Simulation summary

LDA run on B1 LaTe finished: formation energy per atom = -1.62 eV/atom [experiment: formation enthalpy -279.2 kJ/mol (298 K, Knudsen effusion mass spectrometry)]